Calculated properties

[ωB97M-V//r²SCAN+rVV10] amorphous SiO2 with 4.1 OH per nm², reaction O-H* + (O)2InMe* → (O)3In* + CH4 (later ligand exchange; following O-H* + InMe3 → O-InMe2* + CH4 and then O-H* + O-InMe2* → (O)2InMe* + CH4; the grafted In is bonded to two O of the surface), 1.45 nm² cell (remark: r2SCAN+rVV10 missed its lab check on barriers; may be largely strain; one patch of a glass that a learned potential made): activation barrier (from the start of the path) = 1.56 eV, overall barrier (largest rise from any state to a later one, desorption included) = 1.56 eV
[r²SCAN+rVV10] H-terminated Si(110) (one H per surface Si atom), etch step (*Si)(*SiH)2SiH + HF(g) + H2O(g) → (*Si)(*SiH)SiHF + *SiH2 + H2O(g) (HF breaking the Si-Si chain bond, with H2O as the proton's relay), in-plane cell area of 1.25 nm² (remark: this method missed its lab check on barriers; a lower path may exist): activation barrier (from the adsorbed state) = 1.96 eV, transition-state energy (relative to the separated reactants) = 1.24 eV, reverse barrier (from the adsorbed products) = 1.65 eV